Calculated properties

compound & space group & method & result \\
\hline
VMn$_{2}$O$_{5}$ & Pnma, No. 62 & r2SCAN+U & net magnetization 0.5 μB/atom \\
GaCuSeS(0 0 1) slab & Pmm2, No. 25 & r2SCAN & surface energy σ 0.4 J/m2 \\